* HfZrSe4, sheet: SCAN calculated lowest direct bandgap 0.881 eV